AlCuPt (Ima2), (010) face, 6.5 Å thin film
functional: DFT (PBE)
WF: 4.62 eV

MoReS4 (Pm), free-standing 2D crystal, layer count 2
functional: DFT-LDA
WF: 4.66 eV

Fe2Si (I4/mmm), (001) face, 13.2 Å thin film
functional: WC
WF: 4.64 eV

C54 Ge2Ti (Fddd), (100) face, 6.3 Å thin film
functional: DFT (PBEsol)
WF: 4.07 eV

Au3CuSn4 (P-3m1), (10-10) surface, 7.4 Å film
functional: DFT (PBEsol)
WF: 4.29 eV

GeHfSi3Ti (C2), (100) face, 8.6 Å thin film
functional: optB88-vdW
WF: 4.29 eV

O3-NaCoO2 (R-3m), (11-20) surface, 7.3 Å film
functional: PW91
WF: 3.41 eV

body-centered cubic K, (110) face, 14.8 Å thin film
functional: DFT (PBEsol)
remark: doubtful: the k-mesh, or the interpolation on it, may be too coarse
WF: 2.42 eV
experiment: work function 2.39 eV (single crystal, (110) face)

Fe2P2S3Se3 (Cm), sheet, 2 layers
functional: rVV10
remark: doubtful
WF: 5.18 eV

GeMoSi (I4mm), (110) face, 11.5 Å thin film
functional: r2SCAN meta-GGA
WF: 4.17 eV

CrB-type CaSi, (001) face, 3.9 Å thin film
functional: DFT-LDA
WF: 3.02 eV

HfPdSi (Pnma), (010) surface, 7.7 Å film
functional: DFT (PBEsol)
WF: 4.42 eV

AgAu5, film with its surfaces parallel to the (100) planes, t_film ≈ 14 Å, surface ∥ parent {111}_cubic
functional: PBEsol+SOC
WF: 5.14 eV

SnTaTe4 (P2/m), free-standing 2D crystal, 1-layer
functional: DFT (PBEsol)
WF: 5.18 eV

LuN, film with its surfaces parallel to the (001) planes, thickness ≈ 10 Å, La substituted for the outermost Lu
functional: DFT (PBE)
WF: 1.77 eV

tolbachite (Cl2Cu) (C2/m), free-standing 2D crystal, layer count 3
functional: DFT-LDA
remark: doubtful
WF: 6.78 eV